Computed values

According to ωB97X-D3(BJ), the protonolysis reaction Co(CH₂CHCH₂)(CO)₃ + CH₃CH(CH₃)OH → Co(CH₃CH(CH₃)O)(CO)₃ + CH₃CHCH₂ in the gas phase has a first reactant's reacting Co–C bond length of 1.99 Å, a Mayer bond order in reactant 1 of the Co–C bond involved in the reaction of 1.93, a Hirshfeld charge q_Co in reactant 1 of -0.02 e, a length of the hydrogen–oxygen bond that reacts in the second reactant of 0.96 Å and a Mayer's bond order for the reacting hydrogen-oxygen bond in the second-listed reactant of 0.98.
At the ωB97X-D3(BJ) level, the reactant complex (RC) for the ligand-exchange reaction Co(CH₂CHCH₂)(CO)₃ + Al(C₂H₅)₃ → Co(C₂H₅)(CO)₃ + Al(CH₂CHCH₂)(C₂H₅)₂ in the gas phase (2S+1 = 1) shows a Co-C bond length (bond that breaks during the reaction) of 2.01 Å, a MBO of the Co–C bond that breaks in the reaction of 1.94, an Al-C bond length (bond that breaks during the reaction) of 1.99 Å, a MBO of the Al–C bond that breaks in the reaction of 1.02, a r(Co–C) for the bond made in the reaction of 3.77 Å and a Mayer bond index of the Co-C bond that the reaction creates of 0.00.